DFT results

| crystal | space group | system | functional | remark | result |
|---|---|---|---|---|---|
| Zr₅Al₂C₃ | C2/m | substitutional tungsten on the zirconium site (WZr) (site 3 of 3), 1 in 15 | GGA-PBEsol | - | density of states within about 0.4 eV of the Fermi energy 0.342 states/eV per atom |
| WMoSe₂Te₂ | Pmn2₁ | - | r²SCAN+rVV10 | doubtful: it includes the strain energy of another functional's geometry | formation energy per atom -0.38 eV per atom |
| CoNiSi | F4̄3m | neutral silicon on the cobalt site (SiCo), 24-atom cell, from the pure elements | GGA-PBE | - | formation enthalpy -1.43 eV |
| orthorhombic SiS₂ | - | - | HSE06@PBE | - | calculated E_g 3.65 eV |
| CaAl2Si2-type BaCd₂As₂(101̄1) | - | 3.5 Å film | GGA-PBE | - | mean nearest-neighbor separation 2.809 Å; slab thickness between the outermost nuclei 1.340 Å; minimum atomic pair distance r_min 2.685 Å |
| LaCu₂InO₄ | P1̄ | substitutional mercury on the indium site (HgIn), 1 in 4 | AM05 | - | calculated largest energy gap near the Fermi level 1.333 eV; calculated E_LUMO − E_HOMO 0.000 eV |
| Ga₃PAs₂ | Imm2 | - | HSE06@PBE | - | calculated E_g 1.74 eV |
| YRe₂GeC | Cmcm | - | revPBE | - | density of states within about 0.4 eV of the Fermi energy 0.567 states/eV per atom |